Computed values

the aqueous-phase deprotonation [In(H₂O)₆]³⁺ → [In(OH)(H₂O)₅]²⁺ + H⁺ was studied in PBE0-D3(BJ)/SMD//B3LYP-D4 with 12 explicit outer waters (remark: the same calculation in ωB97M-V/SMD missed its lab check; the method's mean absolute error on like measurements is 2.2 log units), where its pKa at 25 °C equals 2.3.

the dissociation of [MoO₂Cl₂(OH)(H₂O)]⁻ into [MoO₃Cl₂(H₂O)]²⁻ and H⁺ in water was studied in r²SCAN-D4/SMD//B3LYP-D4 with no outer waters and a literature proton hydration energy (remark: the same calculation in ωB97M-V/SMD missed its lab check; the method's mean absolute error on like measurements is 4.0 log units), where its pKa at 25 °C equals 6.6.

Within ωB97M-V/SMD//B3LYP-D4 with 12 explicit outer waters, the solution-phase equilibrium [Mn(NO₃)(H₂O)₅]⁺ ⇄ [Mn(NO₃)(OH)(H₂O)₄] + H⁺ (solvent: water) (ligand, in any protonation state: nitrate) (remark: this method missed its lab check; the method's mean absolute error on like measurements is 1.6 log units) is found to have a pKa at 25 °C of 8.1 and a standard Gibbs energy of reaction at 25 °C of 46.5 kJ/mol.

Within ωB97M-V/SMD//B3LYP-D4 with 12 explicit outer waters, the ionization of [Pd(H₂O)₄]²⁺ in water to H⁺ and the conjugate base [Pd(OH)(H₂O)₃]⁺ (remark: this method missed its lab check; the method's mean absolute error on like measurements is 1.6 log units; a structure keeps a stray imaginary mode) is found to have a pKa at 25 °C of 2.6 and a standard Gibbs energy of reaction at 25 °C of 14.8 kJ/mol.